Relaxed structures from a DFT study of Ti on Si's site at the perfect 60° dislocation in Si (Fd-3m)

They can include metastable forms and reference structures, such as a clean host or a free molecule. Learned potentials proposed many of the starting structures, and made any amorphous part.

The defect in the dipole's cell (Si575Ti, charge +1), relaxed in r2SCAN:
576
Lattice="18.2425 -18.9558 -1.0481 21.6862 18.9558 0.6063 0 0 15.3992" pbc="T T T"
Si 25.995 0.397 -0.254
Si 23.841 -0.424 -0.205
Si 17.628 -2.763 -0.067
Si 19.816 -16.203 0.012
Si 22.103 -15.404 0.023
Si 20.052 -6.723 0.048
Si 22.265 -5.928 0.045
Si 15.476 -3.598 0.002
Si 22.109 -3.561 -0.04
Si 24.327 -2.757 -0.021
Si 15.468 -15.434 0.065
Si 15.634 -13.083 0.136
Si 22.273 -13.036 0.071
Si 17.84 -12.253 0.088
Si 24.548 -12.271 0.111
Si 17.891 -9.892 0.106
Si 24.596 -9.876 0.106
Si 20.103 -9.087 0.08
Si 13.5 -6.833 0.144
Si 26.847 -6.648 0.118
Si 15.643 -5.951 0.084
Si 29.106 -3.29 0.125
Si 11.297 -3.177 0.141
Si 13.542 -9.152 0.175
Si 26.852 -9.074 0.165
Si 29.096 -5.748 0.181
Si 11.343 -9.883 0.345
Si 10.89 -0.929 0.329
Si 31.537 -2.604 0.371
Si 32.175 -0.271 0.449
Si 9.129 -6.144 0.479
Si 38.783 -0.425 0.517
Si 34.47 0.401 0.532
Si 6.915 -6.79 0.601
Si 9.143 -3.859 0.589
Si 34.934 2.732 0.728
Si 4.99 -2.747 0.756
Si 30.811 3.85 0.901
Si 33.031 6.767 0.886
Si 5.431 -0.411 0.97
Si 7.706 0.311 1.038
Si 1.135 0.409 0.976
Si 30.816 6.132 1.023
Si 8.399 2.619 1.133
Si 28.604 9.859 1.134
Si 28.692 3.085 1.342
Si 10.842 3.29 1.339
Si 10.842 5.744 1.294
Si 26.467 6.768 1.296
Si 13.087 9.061 1.312
Si 26.414 9.101 1.282
Si 24.303 13.064 1.345
Si 24.496 3.563 1.443
Si 17.679 5.911 1.427
Si 24.312 5.917 1.37
Si 13.095 6.635 1.356
Si 19.892 6.706 1.421
Si 19.838 9.071 1.396
Si 15.343 9.865 1.373
Si 22.05 9.873 1.368
Si 22.096 12.234 1.394
Si 15.387 12.261 1.375
Si 17.662 13.023 1.414
Si 24.457 15.416 1.421
Si 29.249 0.781 1.52
Si 15.625 2.725 1.489
Si 22.332 2.74 1.515
Si 17.835 3.545 1.505
Si 17.825 15.392 1.466
Si 20.111 16.187 1.478
Si 13.975 -0.457 1.67
Si 20.548 -0.416 1.708
Si 16.115 0.387 1.656
Si 22.732 0.399 1.713
Si 27.244 -0.311 1.765
Si 18.749 -15.403 1.947
Si 18.757 -3.568 1.874
Si 25.553 -3.505 1.941
Si 14.376 -2.806 1.921
Si 20.944 -2.764 1.862
Si 16.51 -16.24 1.971
Si 18.928 -13.042 2.003
Si 21.167 -12.241 1.997
Si 21.221 -9.872 2.005
Si 16.801 -9.095 2.036
Si 23.459 -9.083 2.021
Si 16.741 -6.742 2.01
Si 23.424 -6.703 1.983
Si 18.926 -5.928 1.964
Si 25.66 -5.889 2.021
Si 12.363 -3.906 2.046
Si 27.803 -2.631 1.999
Si 14.589 -12.255 2.071
Si 14.618 -9.92 2.097
Si 27.976 -9.921 2.109
Si 30.23 -6.616 2.132
Si 12.437 -6.188 2.121
Si 32.519 -5.876 2.25
Si 10.239 -9.162 2.306
Si 32.642 -3.488 2.29
Si 10.231 -6.863 2.367
Si 34.986 -2.761 2.356
Si 35.489 -0.429 2.448
Si 31.365 0.694 2.442
Si 5.866 -5.966 2.547
Si 8.124 -2.951 2.547
Si 37.759 0.377 2.462
Si 5.938 -3.639 2.65
Si 33.983 3.63 2.681
Si 10.843 -0.895 2.774
Si 31.78 2.969 2.785
Si 34.072 5.955 2.784
Si 2.182 -0.398 2.902
Si 4.471 0.405 2.938
Si 8.564 -0.669 2.959
Si 4.95 2.741 2.996
Si 29.719 6.835 2.984
Si 29.699 9.135 3.039
Si 7.297 3.465 3.059
Si 7.42 5.856 3.092
Si 27.562 6.023 3.22
Si 9.71 6.599 3.195
Si 11.964 9.905 3.218
Si 25.319 9.914 3.202
Si 25.349 12.246 3.249
Si 12.149 2.625 3.318
Si 27.648 3.693 3.338
Si 14.286 5.877 3.301
Si 21.014 5.912 3.348
Si 16.521 6.691 3.338
Si 23.202 6.716 3.297
Si 16.481 9.072 3.306
Si 23.143 9.072 3.282
Si 18.72 9.859 3.32
Si 18.771 12.228 3.335
Si 21.012 13.027 3.328
Si 19.003 2.746 3.446
Si 25.559 2.778 3.401
Si 14.397 3.494 3.377
Si 21.192 3.553 3.425
Si 21.186 15.389 3.392
Si 23.429 16.219 3.371
Si 12.689 0.306 3.498
Si 17.225 -0.423 3.62
Si 19.393 0.398 3.607
Si 23.917 -0.404 3.669
Si 26.08 0.471 3.655
Si 15.488 -3.6 3.847
Si 22.11 -3.56 3.809
Si 17.637 -2.766 3.789
Si 24.326 -2.749 3.831
Si 19.817 -16.201 3.863
Si 15.472 -15.433 3.911
Si 22.1 -15.398 3.872
Si 22.271 -13.031 3.921
Si 17.845 -12.254 3.939
Si 20.104 -9.088 3.929
Si 20.052 -6.722 3.894
Si 15.644 -5.955 3.939
Si 22.265 -5.927 3.894
Si 11.22 -2.995 3.853
Si 15.637 -13.078 3.979
Si 24.545 -12.268 3.958
Si 17.892 -9.892 3.955
Si 24.595 -9.876 3.955
Si 26.851 -9.078 4.015
Si 13.515 -6.87 4.049
Si 26.844 -6.653 3.97
Si 29.098 -5.768 4.034
Si 29.094 -3.319 3.987
Si 13.548 -9.18 4.054
Si 11.342 -9.901 4.2
Si 31.526 -2.656 4.215
Si 9.138 -6.094 4.317
Si 32.161 -0.342 4.347
Si 6.923 -6.753 4.446
Si 9.136 -3.797 4.414
Si 38.797 -0.432 4.378
Si 34.464 0.399 4.381
Si 5.012 -2.748 4.622
Si 34.932 2.735 4.578
Si 33.022 6.747 4.741
Si 1.125 0.413 4.823
Si 30.809 3.793 4.78
Si 5.526 -0.423 4.862
Si 30.808 6.089 4.869
Si 7.873 0.29 4.976
Si 8.43 2.625 4.994
Si 28.6 9.897 4.982
Si 10.848 5.748 5.148
Si 26.43 6.849 5.103
Si 26.398 9.161 5.112
Si 10.857 3.298 5.198
Si 24.3 5.938 5.223
Si 13.099 6.636 5.207
Si 13.09 9.062 5.163
Si 19.837 9.072 5.245
Si 15.346 9.86 5.225
Si 22.051 9.874 5.215
Si 22.097 12.236 5.244
Si 15.392 12.252 5.229
Si 24.308 13.059 5.198
Si 15.614 2.725 5.333
Si 28.725 2.969 5.296
Si 24.45 3.583 5.309
Si 17.675 5.909 5.276
Si 19.889 6.705 5.27
Si 17.666 13.015 5.266
Si 17.834 15.381 5.322
Si 24.47 15.415 5.28
Si 20.115 16.181 5.329
Si 22.302 2.748 5.368
Si 17.831 3.54 5.351
Si 13.843 -0.501 5.491
Si 20.546 -0.417 5.546
Si 16.01 0.377 5.487
Si 22.709 0.404 5.534
Si 27.254 -0.327 5.65
Si 18.76 -3.573 5.728
Si 20.944 -2.764 5.712
Si 16.513 -16.237 5.821
Si 18.752 -15.406 5.8
Si 21.167 -12.244 5.85
Si 23.418 -6.708 5.834
Si 18.932 -5.931 5.815
Si 12.29 -3.735 5.808
Si 25.542 -3.512 5.791
Si 14.379 -2.809 5.758
Si 18.928 -13.045 5.856
Si 14.598 -12.275 5.926
Si 21.219 -9.875 5.857
Si 16.804 -9.096 5.887
Si 23.457 -9.088 5.872
Si 16.748 -6.741 5.86
Si 12.389 -6.06 5.936
Si 25.653 -5.895 5.873
Si 27.79 -2.645 5.853
Si 14.633 -9.949 5.957
Si 27.976 -9.919 5.96
Si 30.232 -6.62 5.988
Si 10.243 -9.141 6.145
Si 32.521 -5.881 6.103
Si 32.644 -3.494 6.149
Si 10.223 -6.839 6.206
Si 34.989 -2.764 6.205
Si 35.488 -0.431 6.302
Si 37.762 0.379 6.314
Si 31.378 0.654 6.295
Si 5.881 -5.954 6.405
Si 8.187 -2.948 6.421
Si 29.092 0.879 6.397
Si 5.982 -3.626 6.515
Si 34.003 3.626 6.543
Si 31.816 2.942 6.647
Si 34.078 5.952 6.636
Si 2.154 -0.398 6.741
Si 4.427 0.414 6.752
Si 4.945 2.745 6.84
Si 29.71 6.856 6.812
Si 8.767 -0.724 6.916
Si 7.295 3.478 6.901
Si 7.418 5.864 6.938
Si 29.703 9.155 6.874
Si 27.504 6.177 7.032
Si 9.708 6.603 7.045
Si 27.573 3.895 7.086
Si 23.196 6.731 7.149
Si 23.141 9.084 7.134
Si 11.965 9.903 7.071
Si 25.323 9.918 7.064
Si 25.361 12.252 7.106
Si 12.155 2.595 7.178
Si 25.563 2.789 7.229
Si 14.398 3.484 7.232
Si 14.286 5.87 7.154
Si 21.012 5.915 7.2
Si 16.521 6.687 7.191
Si 16.481 9.069 7.16
Si 18.72 9.856 7.173
Si 18.768 12.226 7.192
Si 21.009 13.023 7.181
Si 21.177 15.385 7.247
Si 23.416 16.217 7.218
Si 18.992 2.746 7.298
Si 21.176 3.555 7.28
Si 17.212 -0.42 7.435
Si 12.755 0.281 7.422
Si 19.386 0.397 7.437
Si 23.817 -0.406 7.496
Si 25.957 0.437 7.468
Si 17.627 -2.762 7.632
Si 19.815 -16.206 7.72
Si 22.102 -15.406 7.727
Si 20.05 -6.725 7.747
Si 22.261 -5.929 7.745
Si 15.476 -3.597 7.702
Si 22.105 -3.563 7.659
Si 24.313 -2.742 7.677
Si 15.483 -15.437 7.769
Si 15.639 -13.085 7.838
Si 22.272 -13.037 7.774
Si 17.844 -12.254 7.79
Si 24.547 -12.273 7.812
Si 17.892 -9.893 7.807
Si 24.594 -9.878 7.808
Si 20.102 -9.089 7.781
Si 13.501 -6.831 7.843
Si 26.843 -6.652 7.82
Si 15.644 -5.95 7.783
Si 29.095 -3.309 7.838
Si 11.299 -3.173 7.84
Si 13.544 -9.149 7.874
Si 26.851 -9.078 7.866
Si 29.096 -5.762 7.886
Si 11.344 -9.878 8.042
Si 10.892 -0.925 8.028
Si 31.533 -2.639 8.067
Si 9.13 -6.138 8.18
Si 32.208 -0.33 8.219
Si 6.914 -6.779 8.302
Si 9.145 -3.853 8.289
Si 38.775 -0.426 8.251
Si 34.487 0.392 8.25
Si 34.954 2.726 8.433
Si 4.99 -2.747 8.458
Si 30.796 3.851 8.593
Si 33.03 6.774 8.579
Si 5.431 -0.412 8.671
Si 7.706 0.31 8.738
Si 1.131 0.406 8.692
Si 30.814 6.134 8.696
Si 8.399 2.619 8.833
Si 28.598 9.873 8.834
Si 29.034 0.932 8.852
Si 28.632 3.184 8.992
Si 10.843 3.289 9.039
Si 10.842 5.743 8.994
Si 26.423 6.845 8.991
Si 13.089 9.058 9.015
Si 26.393 9.155 8.985
Si 24.304 13.06 9.048
Si 24.45 3.585 9.139
Si 17.68 5.912 9.128
Si 24.292 5.938 9.072
Si 13.097 6.633 9.057
Si 19.892 6.707 9.123
Si 19.838 9.071 9.098
Si 15.344 9.863 9.079
Si 22.05 9.874 9.069
Si 22.096 12.234 9.095
Si 15.388 12.259 9.089
Si 17.663 13.021 9.122
Si 24.458 15.413 9.123
Si 15.626 2.726 9.19
Si 22.301 2.747 9.217
Si 17.836 3.546 9.208
Si 17.823 15.391 9.186
Si 20.11 16.185 9.187
Si 13.977 -0.455 9.371
Si 20.521 -0.418 9.405
Si 27.173 -0.298 9.414
Si 16.117 0.389 9.357
Si 22.69 0.404 9.4
Si 18.754 -3.571 9.574
Si 25.543 -3.499 9.635
Si 14.378 -2.805 9.621
Si 20.939 -2.763 9.56
Si 16.5 -16.242 9.686
Si 18.742 -15.406 9.654
Si 18.924 -13.044 9.707
Si 21.164 -12.242 9.699
Si 21.219 -9.874 9.706
Si 16.797 -9.1 9.736
Si 23.457 -9.084 9.721
Si 16.738 -6.746 9.71
Si 23.42 -6.703 9.682
Si 18.923 -5.931 9.664
Si 25.654 -5.885 9.72
Si 12.364 -3.904 9.745
Si 27.783 -2.609 9.692
Si 14.578 -12.264 9.768
Si 14.613 -9.927 9.796
Si 27.975 -9.923 9.81
Si 30.227 -6.62 9.838
Si 12.439 -6.185 9.82
Si 10.242 -9.157 10.003
Si 32.511 -5.866 9.961
Si 32.616 -3.472 10.019
Si 31.125 0.704 10.032
Si 10.233 -6.858 10.066
Si 34.964 -2.753 10.067
Si 8.126 -2.95 10.248
Si 35.419 -0.415 10.21
Si 37.716 0.38 10.189
Si 5.866 -5.965 10.251
Si 5.939 -3.639 10.352
Si 31.767 2.93 10.445
Si 33.966 3.61 10.367
Si 10.845 -0.894 10.474
Si 34.06 5.94 10.473
Si 2.188 -0.402 10.609
Si 4.475 0.403 10.641
Si 8.567 -0.668 10.659
Si 4.951 2.74 10.698
Si 29.722 6.84 10.664
Si 29.703 9.139 10.731
Si 7.298 3.464 10.76
Si 7.42 5.855 10.793
Si 27.538 6.105 10.89
Si 9.71 6.598 10.896
Si 11.963 9.902 10.92
Si 25.315 9.923 10.923
Si 12.15 2.624 11.019
Si 27.611 3.803 10.984
Si 14.288 5.876 11.003
Si 16.523 6.69 11.042
Si 23.198 6.724 11.005
Si 16.483 9.07 11.011
Si 23.14 9.078 10.989
Si 18.722 9.857 11.024
Si 18.773 12.226 11.041
Si 25.348 12.252 10.961
Si 21.014 13.025 11.032
Si 25.556 2.798 11.066
Si 14.399 3.493 11.079
Si 21.187 3.556 11.134
Si 21.012 5.914 11.055
Si 21.188 15.386 11.098
Si 23.432 16.215 11.075
Si 12.691 0.306 11.199
Si 19.001 2.746 11.155
Si 17.225 -0.423 11.326
Si 23.886 -0.397 11.335
Si 19.392 0.398 11.315
Si 26.035 0.476 11.312
Si 15.488 -3.602 11.548
Si 22.11 -3.558 11.506
Si 17.637 -2.767 11.49
Si 24.324 -2.739 11.528
Si 19.816 -16.201 11.565
Si 15.437 -15.44 11.614
Si 22.099 -15.398 11.573
Si 22.27 -13.032 11.621
Si 17.833 -12.258 11.639
Si 20.1 -9.089 11.629
Si 20.05 -6.723 11.594
Si 15.642 -5.958 11.639
Si 22.264 -5.926 11.593
Si 11.221 -2.995 11.554
Si 15.62 -13.085 11.679
Si 24.544 -12.269 11.658
Si 17.887 -9.896 11.655
Si 24.593 -9.877 11.655
Si 26.847 -9.078 11.714
Si 13.513 -6.874 11.748
Si 26.837 -6.654 11.669
Si 29.084 -5.765 11.731
Si 29.074 -3.318 11.678
Si 13.545 -9.185 11.752
Si 11.339 -9.91 11.895
Si 31.467 -2.595 11.922
Si 9.139 -6.096 12.018
Si 6.926 -6.758 12.146
Si 9.137 -3.798 12.114
Si 38.79 -0.43 12.08
Si 31.845 -0.219 12.104
Si 34.269 0.421 12.102
Si 5.015 -2.749 12.324
Si 34.886 2.728 12.285
Si 30.81 3.767 12.435
Si 33.017 6.737 12.431
Si 1.122 0.414 12.523
Si 30.808 6.063 12.539
Si 5.534 -0.424 12.562
Si 7.878 0.289 12.676
Si 8.432 2.625 12.694
Si 28.74 2.821 12.74
Si 28.607 9.889 12.681
Si 10.848 5.748 12.848
Si 26.441 6.838 12.818
Si 26.405 9.155 12.831
Si 10.858 3.298 12.898
Si 24.306 5.937 12.926
Si 13.099 6.636 12.908
Si 13.089 9.061 12.865
Si 19.838 9.069 12.95
Si 15.344 9.863 12.927
Si 22.051 9.873 12.922
Si 22.099 12.234 12.948
Si 15.388 12.258 12.933
Si 24.31 13.058 12.909
Si 15.614 2.724 13.037
Si 24.474 3.582 12.993
Si 17.676 5.906 12.98
Si 19.89 6.703 12.976
Si 17.663 13.018 12.967
Si 17.825 15.385 13.024
Si 24.474 15.414 12.985
Si 20.11 16.183 13.029
Si 22.319 2.751 13.073
Si 17.831 3.538 13.058
Si 13.843 -0.503 13.193
Si 27.295 -0.286 13.191
Si 16.011 0.375 13.192
Si 22.727 0.408 13.228
Si 20.558 -0.416 13.254
Si 18.762 -3.573 13.428
Si 20.947 -2.764 13.411
Si 16.496 -16.236 13.517
Si 18.741 -15.406 13.496
Si 21.164 -12.243 13.548
Si 23.42 -6.704 13.532
Si 18.931 -5.933 13.515
Si 12.289 -3.74 13.509
Si 25.552 -3.498 13.485
Si 14.378 -2.812 13.459
Si 27.789 -2.605 13.539
Si 18.923 -13.045 13.554
Si 14.577 -12.286 13.626
Si 21.218 -9.874 13.556
Si 16.798 -9.102 13.587
Si 23.457 -9.086 13.571
Si 16.746 -6.745 13.56
Si 12.388 -6.065 13.636
Si 25.654 -5.887 13.573
Si 14.624 -9.958 13.656
Si 27.975 -9.917 13.658
Si 30.228 -6.612 13.683
Si 10.245 -9.152 13.843
Si 32.513 -5.858 13.796
Si 32.621 -3.462 13.837
Si 10.222 -6.848 13.905
Si 34.971 -2.748 13.898
Si 35.431 -0.408 13.966
Si 37.727 0.383 13.995
Si 5.884 -5.96 14.106
Si 8.187 -2.95 14.122
Si 30.894 0.699 14.137
Si 5.984 -3.63 14.215
Si 33.933 3.602 14.245
Si 31.735 2.896 14.347
Si 34.054 5.929 14.334
Si 2.163 -0.396 14.433
Si 4.433 0.415 14.448
Si 4.948 2.746 14.538
Si 29.751 6.832 14.503
Si 8.767 -0.726 14.617
Si 7.297 3.479 14.6
Si 7.418 5.865 14.637
Si 29.706 9.137 14.572
Ti 28.396 1.33 14.683
Si 27.666 3.81 14.745
Si 27.564 6.115 14.72
Si 9.709 6.605 14.744
Si 23.146 9.078 14.838
Si 11.963 9.908 14.768
Si 25.331 9.904 14.779
Si 25.365 12.242 14.814
Si 12.152 2.593 14.878
Si 25.602 2.77 14.908
Si 14.395 3.483 14.932
Si 14.284 5.869 14.854
Si 21.019 5.911 14.904
Si 16.518 6.686 14.891
Si 23.206 6.723 14.855
Si 16.48 9.067 14.858
Si 18.718 9.856 14.872
Si 18.768 12.225 14.888
Si 21.008 13.023 14.88
Si 21.179 15.385 14.942
Si 23.416 16.221 14.916
Si 19.001 2.745 15.002
Si 21.189 3.549 14.984
Si 17.22 -0.421 15.139
Si 12.752 0.279 15.122
Si 19.398 0.397 15.143
